pair of neutral Ge and Ir atoms in vacuum, lowest-energy state found, classical scattering from the repulsive branch, as a function of c.m. collision energy by scalar-relativistic CCSD(T) (remark: not checked against measurements) → σ_m at 100 eV 4.61 Å², σ_m at 300 eV 3.03 Å²